Simulation summary

isolated system of one neutral argon atom and one neutral rhodium atom, best candidate found for the electronic ground state by scalar-relativistic r2SCAN -> highest occupied orbital energy (2 Å apart) -4.04 eV, highest occupied orbital energy (2.2 Å apart) -3.78 eV, highest occupied orbital energy (2.4 Å apart) -3.81 eV, highest occupied orbital energy (2.6 Å apart) -4.39 eV, highest occupied orbital energy (2.8 Å apart) -4.54 eV, highest occupied orbital energy (3 Å apart) -4.66 eV
Si(110), with one H on each top Si atom, reaction Si-H* + PH2(tBu) → Si-PH2* + isobutane (PH2(tBu) = (tert-butyl)phosphine), 1.25 nm² cell by rev-vdW-DF2//r2SCAN+rVV10 (remark: r2SCAN+rVV10 missed its lab check on barriers; from a constrained structure, not a true saddle) -> activation barrier (from the adsorbed state) 3.36 eV, transition-state energy (relative to the separated reactants) 3.05 eV
unsupported (001) nanosheet comprising 6 cationic layers of orthorhombic Pca21-HfO2, bulk P ∥ c, 1×2 cell, 3 × [F⁻(ads) on the +P face, substitutional F_O on the −P face] per 52 Å² cell by PBEsol on r2SCAN+rVV10 geometries (remark: not checked against measurements; it may have no barrier to the lower form; only metastable) -> vacuum level at the polarization's positive face minus that at its negative face -0.59 eV
δ-Ni2Al3 by RPBE + Boltzmann transport (remark: the same calculation in r2SCAN missed its lab check) -> phonon-limited resistivity at 295 K (along a) 5.16 μΩ cm, phonon-limited resistivity at 295 K (along c) 7.28 μΩ cm, phonon-limited resistivity at 295 K (averaged over directions) 5.71 μΩ cm
adsorbate-free CoSi2(111) cut to expose an intact Si-Co-Si sandwich layer, surface Si atom (bonded to 3 Co and Si, and to C of the adsorbate; level with the adsorbate-free surface's top heavy atom; one of 2 alike) beside intact adsorbed C2H2, adsorbed at a surface density of 0.91 × 10¹⁴ per cm² by RPBE ΔSCF on r2SCAN+rVV10 geometries (remark: its lab check passed, but had no case like this) -> core-level Si 2p3/2 binding energy (from the Fermi level, calibrated to one measured line) 99.11 eV, core-level Si 2p3/2 binding-energy shift (relative to the substrate's own line) -0.39 eV
the reaction Ta(NH2)(HF)F2* → Ta(NH2)F2* + HF* on N-terminated ε-TaN(10-11) by rev-vdW-DF2 (remark: a reactant or product has no intact minimum) -> Ta-F distance in the transition state (breaking bond) 3.15 Å, magnitude of the transition state's imaginary frequency (rigid slab) 55 cm-1, net Bader charge on the adsorbate in the transition state -0.06 e, zero-point correction to the forward barrier 0.01 eV
amorphous InGaZnO_x (In/Ga/Zn molar ratio 2/1/3), O atom (bonded to 1 In, 1 Ga and 2 Zn at 1.90 to 2.23 Å), defect-free quenched configuration #2 by LAK on r2SCAN geometries (remark: such values missed their lab check; a learned potential made the glass) -> quadrupole coupling C_Q of ¹⁷O 3.84 MHz
amorphous In-Ga-Zn oxide (In:Ga:Zn = 1:3:6), Zn atom (bonded to 4 O at 1.89 to 2.00 Å), defect-free, quenched sample 4 by r2SCAN meta-GGA (remark: such values missed their lab check; a learned potential made the glass) -> quadrupole coupling C_Q of ⁶⁷Zn -26.3 MHz, field-gradient asymmetry η 0.52
zinc-blende GeSi (F-43m), Be on Si's site by r2SCAN with HSE06 band edges (remark: a further charge may be stable) -> highest stable charge 0.00 e, lowest stable charge -2 e
W(110), with half a layer of O in threefold hollows (2×1), band of the antisymmetric W-O stretch of O bonded to three W (the higher in wavenumber of 2 such; 8 modes per cell), simulation cell of 1.1 nm² by r2SCAN+rVV10 (remark: not checked against measurements) -> infrared intensity (per cell, field normal to the surface) 0.0 km/mol
unsupported (111) nanosheet comprising 5 cationic layers of orthorhombic Pca21-Hf0.5Zr0.5O2, c-axis polarization, plane-by-plane Hf/Zr alternation, top and bottom each with 4 NH in place of O per 45 Å² cell by r2SCAN on r2SCAN+rVV10 geometries (remark: not checked against measurements) -> energy of the crystal that it was cut from relative to the bulk monoclinic (P21/c) phase 54.6 meV per cation
CH3(ads) → CH2(ads) + H(ads) on the Rh(211) surface by rev-vdW-DF2 (remark: not checked against measurements) -> reaction energy (each species adsorbed separately) -0.07 eV
methylated amorphous SiO2 (a model of SiOCH), with 2.8 Si-CH3 and 1.4 OH per nm², carrying the product of O-H* + Ru(tmm)(CO)3 → O-Ru(CO)3(tmm·H)*, H2 adsorbed, 1.45 nm² cell by ωB97M-V//r2SCAN+rVV10 (remark: not checked against measurements; one patch of a glass that a learned potential made; the precursor's own reaction is doubtful; the slab may have a lower form) -> molecular adsorption energy (negative if bound) -0.08 eV
amorphous WO3 with 4.1 OH/nm² (model of the native oxide on W), dicarbonyl(cyclopentadienyl)(ethyl)ruthenium adsorbed, supercell area of 1.46 nm² by transition-state theory on rev-vdW-DF2//r2SCAN+rVV10 (remark: not checked against measurements; one patch of a glass that a learned potential made) -> Arrhenius activation energy of molecular desorption (250 °C) 0.54 eV, log10 of the rate constant of molecular desorption in s⁻¹ (150 °C) 11.7, log10 of the rate constant of molecular desorption in s⁻¹ (250 °C) 13.0
in-plane V_Se–V_Se complex in freestanding single-layer 2H-MoSe2 by r2SCAN+rVV10 (remark: not checked against measurements) -> formation energy when neutral (from solid Se) 5.63 eV, formation energy when neutral (Mo-rich) 3.58 eV, formation energy when neutral (Se-rich) 5.63 eV
the gas-phase reaction BCl3 → BCl2 + Cl by a collision-limit estimate on PBE0-D3(BJ) with Lindemann falloff (remark: not checked against measurements) -> log10 of an upper bound on the rate constant in s⁻¹ (300 °C, in 100 Pa of N2) -30.8
substitutional N on the O site in amorphous Ga-Zn-O (Ga:Zn = 1:1), on a threefold-coordinated O site with Ga (1.83, 1.88 Å) and Zn (1.99 Å) neighbors in the pristine host by HSE06 (relaxed in HSE06) (remark: a learned potential made the glass; not checked against measurements, and a related check on crystals missed; one site in one model) -> transition level below conduction band (+1/0) 1.41 eV, transition level below conduction band (0/-1) 1.19 eV, transition level above valence band (+1/-1) 1.68 eV, transition level above valence band (+1/0) 1.57 eV, transition level above valence band (0/-1) 1.79 eV
aqueous oxidation of the Si-Si bond of SiH(OH)-SiH2 in the ring SiH(OH)(SiH2)3 (a cluster model of amorphous silicon) by peracetic acid, extra explicit H2O: 3, etchant: 1 mol/L, reaction type: multistep oxidation by ωB97M-V/C-PCM//B3LYP-D4 (remark: this method missed its lab check) -> Gibbs energy barrier at 25 °C (largest rise from the reactants or any minimum reached first) 78.0 kJ/mol, log10 of the Eyring rate per bond in s⁻¹ (25 °C, 1 mol/L of etchant) -0.9
a-Ta2O5 slab with 4.7 surface OH per nm², reaction O-H* + HfCl4 → O-HfCl3* + HCl at a full inhibitor layer of butanethiol (bound by BuSH + OH* → C4H9S* + H2O; 3.1 per nm²), less one molecule per cell,, 1.27 nm² periodic slab, gas held at 10 Pa by transition-state theory on ωB97M-V//r2SCAN+rVV10 (remark: not checked against measurements; an unconfirmed saddle; one patch of a glass that a learned potential made; the slab has a lower form; with estimated vibrations) -> Arrhenius activation energy of the reaction from the adsorbed state (250 °C) 0.87 eV, log10 of the rate constant of the reaction from the adsorbed state in s⁻¹ (250 °C) 4.8, log10 of the reverse rate constant in s⁻¹ (250 °C) 12.5, log10 of the reaction probability per collision (250 °C) 0.0
Mg/O co-substituted wurtzite Al0.75Sc0.25N (2.08% of cation sites Mg, 2.08% of anion sites O), fully relaxed, single Al35Sc12MgN47O SQS by HSE06 hybrid DFT (remark: this method missed its lab check) -> calculated band gap (counting any defect levels) 4.71 eV
surface-bound NO on the mixed Co/Si-terminated (100) plane of CoSi, A = 1.17 nm² by optB88-vdW//rev-vdW-DF2 (remark: not checked against measurements) -> mean adsorption energy per adsorbate (negative if bound) (0.9 per nm²) -2.47 eV, mean adsorption energy per adsorbate (negative if bound) (3.4 per nm²) -2.45 eV, mean adsorption energy per adsorbate (negative if bound) (5.1 per nm²) -2.38 eV, mean adsorption energy per adsorbate (negative if bound) (6.8 per nm²) -2.14 eV, mean adsorption energy per adsorbate (negative if bound) (8.5 per nm²) -1.92 eV, mean adsorption energy per adsorbate (negative if bound) (13.7 per nm²) -1.41 eV
orthorhombic nickel monosilicide (NiSi) (Pnma), unsupported nanowire of diameter 0.57 nm with its axis along [001], made, 12 atoms/cell, cell formula Ni6Si6 by RPBE on rescaled r2SCAN geometries (remark: partly reconstructed from the ideal cut; functionals differ widely on its moments; its moments gain little, and may vanish with more k-points) -> largest atomic magnetic moment 0.07 μB, lowest atomic magnetic moment (negative if opposed to the largest) 0.00 μB, net sum of the atomic magnetic moments (per 12-atom cell) 0.41 μB
breakdown of Co(PF2)(PF3) already adsorbed on Al/Co-terminated CoAl(110) into Co(PF3)* and PF2* by harmonic transition-state theory on rev-vdW-DF2 (remark: this method missed its lab check on barriers; an earlier saddle may be higher) -> log10 of the forward rate constant in s⁻¹ (200 °C) 5.1, log10 of the forward rate constant in s⁻¹ (300 °C) 6.4, log10 of the forward rate constant in s⁻¹ (400 °C) 7.4, log10 of the backward rate constant in s⁻¹ (300 °C, per site at unit coverages) 6.1
tetragonal copper dialuminide (CuAl2) (I4/mcm), H_i, θ phase, 96-atom host supercell by r2SCAN meta-GGA -> highest principal value of the elastic dipole tensor 8.7 eV